DFT results

formula	symmetry	system	method	remark	result
amorphous ternary oxide containing indium and gallium in a mole ratio of 1 to 1	-	O atom (bonded to 3 In and 1 Ga; 3.72 Å from the defect) at an O vacancy (charge +2; the missing O was bonded to 3 In and 1 Ga; nearest metals In at 2.3 Å, Ga at 2.4 Å, In at 2.6 Å, In at 2.8 Å and In at 3.8 Å)	LAK on r2SCAN geometries	such values missed their lab check; a learned potential made the glass	nuclear quadrupole coupling constant C_Q of ¹⁷O 3.76 MHz
amorphous ternary oxide containing gallium and zinc in a mole ratio of 1 to 5	-	Ga atom (neighbours O at 1.86, 1.87 and 1.88 Å; nearest metal Zn at 2.68 Å; 1.86 Å from the defect) with the most spin in its sphere at an O vacancy holding one H (charge 0; as H on metal; the missing O was bonded to 1 Ga and 3 Zn; nearest metals Zn at 1.6 Å, Ga at 1.9 Å, Zn at 2.3 Å, Zn at 2.3 Å and Ga at 3.2 Å)	r2SCAN	not checked against measurements; a learned potential made the glass; it may ionize in a larger cell; this method's Ga and In couplings were 30 to 70% too small in two measured radicals; the isotropic part lacks core polarization; this form is never the stable one in HSE06	⁶⁹Ga isotropic HFC constant 2582 MHz; smallest-magnitude ⁶⁹Ga A-tensor principal value 2519 MHz; intermediate-magnitude ⁶⁹Ga A-tensor principal component 2522 MHz; largest-magnitude principal component of the gallium-69 hyperfine interaction 2704 MHz
freestanding ZrO2 membrane with (011) faces and 10 cation layers, derived from the polar oIII polymorph (Pca2_1)	-	uncapped clean surfaces, c-axis polar	r2SCAN+rVV10	not checked against measurements; it may have no barrier to the lower form; only metastable	average M–O_2c bond length on the positive polar face 2.01 Å; mean QTAIM charge of O with 2 nearest-neighbour cations at the polarisation's positive face -1.26 e; average M–O_3c bond length on the positive polar face 2.17 Å; mean QTAIM charge of O with 3 nearest-neighbour cations at the polarisation's positive face -1.34 e
amorphous In-Ga oxide (In:Ga = 1:2)	-	O atom (bonded to 1 In and 3 Ga; 3.38 Å from the defect) at an O vacancy (charge 0; the missing O was bonded to 3 In and 1 Ga; nearest metals In at 1.7 Å, Ga at 2.1 Å, In at 2.3 Å, In at 2.4 Å and Ga at 3.0 Å)	r2SCAN	not checked against measurements; a learned potential made the glass; with the core hole its sign may differ	initial-state O 1s core-level binding energy shift relative to the O average in the defect-free film 1.17 eV; initial-state contribution to the O 1s binding energy shift, referenced to the same atom with no defect present 0.11 eV
Nb ad-cluster of 3 atoms on Ta(110)	-	most stable configuration found, no reaction with the surface	PBEsol	the same calculation in r2SCAN+rVV10 missed its lab check; the program warned about an electronic state	cluster binding energy per atom with respect to atoms in vacuum (> 0 if bound) 7.07 eV
cubic C	Fd-3m	C_i–H_i, charge 0, Cs symmetry, local vibrational mode: the 3rd highest of 7, a bend or wag of H across its bond to C	RPBE at r2SCAN's lattice	-	vibrational frequency in the harmonic approximation 1774 cm^-1
amorphous In-Ga oxide (In:Ga = 1:5)	-	O atom (bonded to 3 Ga; 3.58 Å from the defect) at an O vacancy (charge +2; the missing O was bonded to 1 In and 2 Ga; nearest metals In at 2.3 Å, Ga at 2.5 Å, Ga at 2.9 Å, Ga at 3.1 Å and Ga at 3.3 Å)	r2SCAN	such values missed their lab check; a learned potential made the glass; includes a lasting rearrangement of the glass	nuclear quadrupole coupling constant C_Q of ¹⁷O 5.69 MHz; quadrupole asymmetry parameter η 0.48
amorphous oxide with a metal composition of In:Ga:Zn = 1:3:6	-	Zn atom (bonded to 5 O; 3.51 Å from the defect) at an O vacancy holding one H (charge -1; as H on metal; the missing O was bonded to 1 Ga and 2 Zn; nearest metals Ga at 1.8 Å, Zn at 1.9 Å, Zn at 2.5 Å, Ga at 2.9 Å and Zn at 3.4 Å)	r2SCAN	not checked against measurements; a learned potential made the glass; it may ionize in a larger cell; metals trap two of the electrons, and in HSE06 such forms are almost never as stable as charge +1; without the cell's charged background, about 0.2 eV higher per unit of positive charge; with the core hole its sign may differ	initial-state Zn 1s core-level binding energy shift relative to the Zn average in the defect-free film 0.33 eV; initial-state contribution to the Zn 1s binding energy shift, referenced to the same atom with no defect present 0.06 eV
wurtzite AlN	P63mc	Y on Al's site next to a vacancy of Al, charge 0, spin 3/2, about Cs symmetry, nucleus: N with 3 Al at 1.87 to 1.90 Å and 1 Y at 2.61 Å, 3.46 Å from the atom with the most spin	HSE06	-	¹⁴N isotropic hyperfine coupling constant 5.40 MHz; ¹⁴N anisotropic hyperfine constant b (A∥ = a + 2b) 3.09 MHz; ¹⁴N nuclear quadrupole coupling constant 0.63 MHz; η 0.53; atomic spin population (Voronoi partitioning) 0.189 electrons; s-orbital spin population in the atom's PAW sphere 0.008 electrons
amorphous ternary oxide containing gallium and zinc in a mole ratio of 5 to 1	-	Ga atom (bonded to 4 O; 3.53 Å from the defect) at an O vacancy holding one H (charge +1; as H on metal; the missing O was bonded to 3 Ga; nearest metals Ga at 1.8 Å, Ga at 2.3 Å, Ga at 3.1 Å, Zn at 3.1 Å and Ga at 3.5 Å)	LAK on r2SCAN geometries	such values missed their lab check; a learned potential made the glass	⁷¹Ga quadrupolar coupling constant C_Q -22.5 MHz
O2(ad) → 2 O(ad) on the dmbd-precovered Ru(10-15) surface, 1.2 dmbd per nm²	-	1.69 nm² cell, dmbd: 2,3-dimethylbutadiene	r2SCAN+rVV10//rev-vdW-DF2	the same calculation in rev-vdW-DF2 missed its lab check on clean surfaces' barriers; any barrier to entering the layer is left out	transition-state energy relative to the gas-phase reactant -2.82 eV
m-HfO2	-	Lu_Hf–S_O, S = 1/2 center of charge 0 and roughly C1 symmetry, on the O site coordinated by 3 Hf at 2.08 Å on average	HSE06	this charge is never the stable one	N↑ − N↓ summed over all Hf atoms 0.00 electrons; N↑ − N↓ summed over all Lu atoms 0.02 electrons; N↑ − N↓ summed over all O atoms 0.42 electrons; N↑ − N↓ summed over all S atoms 0.56 electrons